First-principles data

Within r2SCAN+rVV10, ZnCr2ZrSe6 [#51] is found to have an E_form of -1.05 eV per atom.
Within DFT-r2SCAN, ScW [#227] is found to have an E_form of 0.26 eV per atom.
Ba11Fe6O8(AsO3)2(AsO4)6 [#166] was studied in r2SCAN+U, where its E_form equals -2.26 eV per atom.
TiV2O4 [#40] was studied in r2SCAN+U, where its E_form equals -2.62 eV per atom.